Calculated properties

EuSi2 in P6/mmm was studied in PBEsol+SOC (remark: not the ground state), where its density of states within about 0.2 eV of the Fermi level equals 0.987 states/eV per atom, its largest spin moment on one atom equals 6.389 μB and its largest orbital moment on one atom, in size equals 0.314 μB. rhombohedral ordered Sn0.7Si0.3 in R3m, #160 was studied in PET-OMAD-S (machine-learned potential), where its elastic constant C44 equals 16.30 GPa, its Poisson's ratio (Hill average) equals 0.320, its Vickers hardness (empirical estimate) equals 3.009 GPa, its longitudinal speed of sound in a polycrystal equals 3.850 km/s, its transverse speed of sound in a polycrystal equals 1.979 km/s and its elastic Debye temperature equals 212.7 K. tetragonal CaGe2IrRu in I-4m2, #119 was studied in optB88-vdW, where its formation energy equals -0.59 eV per atom. Within PBEsol, rhombohedral AlCuYZn in R3m, #160 is found to have a resistivity times mean free path, ρλ (mean over directions) of 12.34 10⁻¹⁶ Ω m², a resistivity times mean free path, ρλ (in the basal plane) of 11.18 10⁻¹⁶ Ω m², a resistivity times mean free path, ρλ (along c) of 15.54 10⁻¹⁶ Ω m², a Poisson's ratio (Hill average) of 0.299, a longitudinal speed of sound in a polycrystal of 4.768 km/s and a transverse speed of sound in a polycrystal of 2.553 km/s.